Within r²SCAN+rVV10 with HSE06 band edges, C2/m MgMoO4(010) on Fd-3m Ge(111) is found to have a VBO (film − the substrate) of -4.26 eV and a CBO (film − the substrate) of 0.187 eV.

Within r²SCAN+rVV10, tetragonal ThOS(001) on an orthorhombic Sc2Te3(001) substrate is found to have a work of separation of 0.575 J/m², a minimum distance across the interface d_min of 2.82 Å and a dipole-induced potential shift at the interface of -0.190 eV.

the trigonal ZrS2(0001)/h-YInO3(11-20) interface was studied in r²SCAN+rVV10 with HSE06 band edges, where its VBO (film − the substrate) equals -0.112 eV and its CBO (film − the substrate) equals -2.02 eV.

SnSe(111) (Cmcm) on a rhombohedral BaGeF6(01-12) substrate was studied in r²SCAN+rVV10, where its work of separation equals 0.351 J/m², its minimum distance across the interface d_min equals 2.44 Å and its dipole-induced potential shift at the interface equals -0.112 eV.

Within r²SCAN+rVV10, cubic MgAu(111) on a trigonal CaI2(0001) substrate is found to have a minimum distance across the interface d_min of 3.42 Å and a dipole-induced potential shift at the interface of 0.555 eV.

Within r²SCAN+rVV10 with HSE06 band edges, cubic HfC(100)/cubic CuI(100), lattice match 2 (remark: this method failed a lab check: a barrier's change between two metals on one substrate) is found to have a Schottky barrier to the conduction band of 1.93 eV and a Schottky barrier to the valence band of 0.623 eV.

cubic HoTl(100) on a rock-salt MgO(100) substrate was studied in r²SCAN+rVV10 (remark: this method failed a lab check: work of separation), where its work of separation equals 0.966 J/m².

Within DFT-r2SCAN, YMoN3 (#15) is found to have a theoretical band-gap energy of 2.3 eV.

Within r²SCAN+rVV10 with HSE06 band edges, P4/mmm CoPt(100) on F-43m InSb(110) (remark: this method failed a lab check: a barrier's change between two metals on one substrate) is found to have a Schottky barrier to the valence band of 0.283 eV.

Within r²SCAN+rVV10, cubic NdB6(111) on a fcc Cu(111) substrate, lattice match 2 is found to have a work of separation of 2.25 J/m², a minimum distance across the interface d_min of 2.05 Å and a V_CPD of -0.747 eV.

R-3m Sb2Te3(0001) on C2221 Y3TaO7(110) was studied in r²SCAN+rVV10, where its work of separation equals 0.392 J/m², its minimum distance across the interface d_min equals 2.74 Å and its dipole-induced potential shift at the interface equals -0.124 eV.

Within r²SCAN+rVV10, tetragonal Ga2AsP(100) [zincblende (110)] on a monoclinic ScAl3N4(010) [wurtzite (11-20)] substrate is found to have a work of separation of 1.28 J/m², a minimum distance across the interface d_min of 1.78 Å and a dipole-induced potential shift at the interface of 1.39 eV.

the cubic LaN(100)/loellingite FeAs2(101) interface was studied in r²SCAN+rVV10 with HSE06 band edges, where its VBO (film − the substrate) equals -0.270 eV and its CBO (film − the substrate) equals -0.952 eV.

Within r²SCAN+rVV10 with HSE06 band edges, the trigonal La2O3(0001)/cubic Si(111) interface is found to have a VBO (film − the substrate) of -3.38 eV and a CBO (film − the substrate) of 0.783 eV. In experiments on the interface of Si with La2O3, the valence band offset is 3 eV (Si's edge is the higher, film, XPS) and the conduction band offset is 2.3 eV (La2O3's edge is the higher, film, XPS).

Within r²SCAN+rVV10, Fm-3m PbTe(100) on I-42m Cu2CdSnTe4(001) is found to have a work of separation of 0.537 J/m², a minimum distance across the interface d_min of 2.79 Å and a dipole-induced potential shift at the interface of -0.222 eV.

Within r²SCAN+rVV10, hexagonal Nb3Te4(10-10) on a cubic TaN(100) substrate is found to have a work of separation of 1.65 J/m², a minimum distance across the interface d_min of 2.08 Å and a V_CPD of 0.562 eV.

Within r²SCAN+rVV10, R-3m RbSmSe2(10-14) on P42/mnm TiO2(100) is found to have a work of separation of 0.695 J/m², a minimum distance across the interface d_min of 2.33 Å and a dipole-induced potential shift at the interface of -1.30 eV.

Within r²SCAN+rVV10, tetragonal YPO4(100) on a trigonal La2O3(01-11) substrate is found to have a work of separation of 1.22 J/m², a minimum distance across the interface d_min of 2.16 Å and a dipole-induced potential shift at the interface of 1.22 eV.

Within dielectric-dependent PBE0, amorphous Ca0.5La0.5O1.07N0.12 on 4H-SiC (remark: a learned potential made the glass) is found to have a theoretical forbidden gap width of the dielectric of 3.52 eV.

a vertical arsenene/PtTe2 heterostructure of monolayers was studied in HSE06 with r²SCAN's spin-orbit shift, where its theoretical energy gap of the bottom layer equals 0.646 eV and its theoretical energy gap of the top layer equals 2.12 eV.

Within r²SCAN+rVV10 with HSE06 band edges, the cubic Cu3NbS4(110)/cubic Si(110) interface, lattice match 3 is found to have a VBO (film − the substrate) of -1.00 eV and a CBO (film − the substrate) of 0.458 eV.

Within r²SCAN+rVV10, hexagonal Zr(0001) on a hexagonal LaCu2(0001) substrate is found to have a work of separation of 3.46 J/m², a minimum distance across the interface d_min of 2.56 Å and a V_CPD of 0.0527 eV.

Be on InAs(110) was studied in DFT-r2SCAN, where its areal energy density of the interface equals 1.71 J/m².

Within r²SCAN+rVV10, tetragonal ZnSnP2(110) on a cubic SrTiO3(110) substrate is found to have a work of separation of 1.16 J/m², a minimum distance across the interface d_min of 2.07 Å and a dipole-induced potential shift at the interface of 1.30 eV.